PBE+D3(BJ) run on TiSnS2Te2 [P3m1], P substituting for S (next to 3 Sn), 1 in 8 finished: density of states within about 0.4 eV of the Fermi energy = 0.457 states/eV per atom
SCAN run on ordered Si0.5Sn0.5 [P3m1], bismuth replacing tin (Bi_Sn) (next to 4 Sn), 1 in 12 finished: density of states within about 0.4 eV of the Fermi energy = 0.217 states/eV per atom